| Formula | Space group | System | Functional | Remark | Result |
|---|---|---|---|---|---|
| Pd4PtLa | Cmmm | - | DFT (PBEsol) | - | density of states within about 0.4 eV of the Fermi level 0.718 states/eV per atom; shear modulus (Hill average) 61.85 GPa; Young's modulus (Hill average) 164.4 GPa; Poisson's ratio (Hill average) 0.329; longitudinal speed of sound in a polycrystal 4.556 km/s; transverse speed of sound in a polycrystal 2.300 km/s |
| ordered Sn0.125Ge0.625Si0.25 | Pmm2 | lead at the tin position, 1 out of 4 | DFT (PBEsol) | - | density of states within about 0.4 eV of the Fermi level 0.047 states/eV per atom |
| Ca4Sr4Ba5 | P-1 | neutral native barium interstitial, simulation box of 26 atoms | r²SCAN+D4 | doubtful: the cells may differ in a second way, such as a distortion that only some of them made, so their differences needn't come from the stated change | density of states within about 0.4 eV of the Fermi level 1.343 states/eV per atom |
| Ga9Ag2Mg3 | C2/m | - | r2SCAN meta-GGA | - | density of states within about 0.4 eV of the Fermi level 0.259 states/eV per atom |
| SnInAg5 | P4/mmm | neutral antisite tin on the silver sublattice (12-fold site), simulation box of 28 atoms | r2SCAN meta-GGA | doubtful | density of states within about 0.4 eV of the Fermi level 0.319 states/eV per atom |
| CuZnLi5 | C2 | - | DFT (PBEsol) | - | density of states within about 0.4 eV of the Fermi level 0.374 states/eV per atom |
| Nb7Rh | R-3m | neutral Nb vacancy (site 2 of 3), 32-atom cell | DFT (PBEsol) | - | density of states within about 0.4 eV of the Fermi level 0.912 states/eV per atom |
| Pt2GeBi | Pbcm | - | HSE12 | - | density of states within about 0.4 eV of the Fermi level 0.345 states/eV per atom |
| Ni12TiSb3 | P4/mmm | - | r2SCAN meta-GGA | - | density of states within about 0.4 eV of the Fermi level 0.657 states/eV per atom |
| Hf3Co2Si2Ge | Cmc21 | - | HSE06 hybrid DFT | - | density of states within about 0.4 eV of the Fermi level 0.467 states/eV per atom; energy of mixing from Hf3Co2Si3 and Hf3Co2Ge3 in the Cmcm structure 27.83 meV/atom |
| In5CaO8 | F-43m | neutral vacancy on the oxygen sublattice (next to 1 Ca and 3 In), simulation box of 56 atoms | HSE06 hybrid DFT | - | density of states within about 0.4 eV of the Fermi level 0.083 states/eV per atom |
| AlTa3C2 MAX phase | - | hafnium at the tantalum position (3-fold site), 1 out of 24 | DFT (PBEsol) | - | density of states within about 0.4 eV of the Fermi level 0.238 states/eV per atom |
| WHf3C4 | C2/m | - | DFT (PBEsol) | - | density of states within about 0.4 eV of the Fermi level 0.225 states/eV per atom |
| ordered Hg0.6Mg0.4S0.8Se0.2 | Imm2 | - | DFT (PBEsol) | - | density of states within about 0.4 eV of the Fermi level 0.248 states/eV per atom |
| Ag2Au9Sr3 | C2/m | - | HSE06 hybrid DFT | - | density of states within about 0.4 eV of the Fermi level 0.237 states/eV per atom |
| HfCo2Si2 | I4/mmm | - | MVS | - | density of states within about 0.4 eV of the Fermi level 0.574 states/eV per atom |
| Bi4Rh2Mg | R-3m | lead at the magnesium position, 1 out of 4 | HSE06 hybrid DFT | - | density of states within about 0.4 eV of the Fermi level 0.400 states/eV per atom |
| SnGa3Au4Ca2 | P-4m2 | neutral antisite tin on the gallium sublattice (4-fold site), simulation box of 30 atoms | DFT (PBEsol) | doubtful: it relaxed to a cell whose proportions differ from the given one's by over 8% | density of states within about 0.4 eV of the Fermi level 0.405 states/eV per atom |
| uranium oxysulfide (UOS) | P4/nmm | - | PBEsol+SOC | doubtful | density of states within about 0.4 eV of the Fermi level 1.626 states/eV per atom |
| PdRh2 | I4/mmm | nickel at the rhodium position, 1 out of 18 | DFT-LDA | - | density of states within about 0.4 eV of the Fermi level 1.672 states/eV per atom; spin polarisation near the Fermi level -0.05 %; net spin moment of the cell 0.404 μB; largest spin moment on one atom 0.094 μB |
| PtFe2Mn | I4/mmm | nickel at the iron position, 1 out of 18 | DFT (PBEsol) | not the ground state | density of states within about 0.4 eV of the Fermi level 1.179 states/eV per atom; spin polarisation near the Fermi level 0.97 %; net spin moment of the cell 75.22 μB; largest spin moment on one atom 3.107 μB |
| PdMg2Sr | Cmcm | neutral hydrogen interstitial, simulation box of 32 atoms | r2SCAN meta-GGA | - | density of states within about 0.4 eV of the Fermi level 0.506 states/eV per atom |
| WHfN2 | P-6 | - | HSE03 | - | density of states within about 0.4 eV of the Fermi level 0.124 states/eV per atom |
| Ca2Pd6Ge3 | P31m | - | HSE03 | - | density of states within about 0.4 eV of the Fermi level 0.387 states/eV per atom |
| Cu4NiCo3 | Amm2 | neutral vacancy on the copper sublattice (next to 4 Co, 6 Cu and 2 Ni), simulation box of 32 atoms | r²SCAN+rVV10 | - | density of states within about 0.4 eV of the Fermi level 0.722 states/eV per atom; spin polarisation near the Fermi level -61.77 %; net spin moment of the cell 25.24 μB; largest spin moment on one atom 2.010 μB |
| Al4NiRh2Ru | P4mm | neutral vacancy on the aluminum sublattice (next to 6 Al, 4 Rh and 4 Ru), simulation box of 32 atoms | HSE06 hybrid DFT | - | density of states within about 0.4 eV of the Fermi level 0.274 states/eV per atom |
| Sn2Ni8Sb | Immm | neutral vacancy on the nickel sublattice (10-fold site), simulation box of 33 atoms | DFT (PBEsol) | - | density of states within about 0.4 eV of the Fermi level 0.804 states/eV per atom |
| MnV5Si2 | P-4m2 | nickel at the silicon position, 1 out of 8 | HSE06 hybrid DFT | - | density of states within about 0.4 eV of the Fermi level 0.553 states/eV per atom |
| Sr3Pt7Au2 | C2/m | In substituting for Au, 1 in 6 | r²SCAN+SOC | - | density of states within about 0.4 eV of the Fermi level 0.504 states/eV per atom |
| SnVHf10Sb4 | C2 | zirconium at the hafnium position (6-fold site), 1 out of 20 | r2SCAN meta-GGA | - | density of states within about 0.4 eV of the Fermi level 0.728 states/eV per atom |
| Cu2Ni3Y | P6/mmm | aluminum at the nickel position, 1 out of 18 | vdW-DF3-opt1 | - | density of states within about 0.4 eV of the Fermi level 0.704 states/eV per atom |
| ordered Al0.25In0.75P | Cmce | - | DFT (PBEsol) | - | density of states within about 0.4 eV of the Fermi level 0.298 states/eV per atom |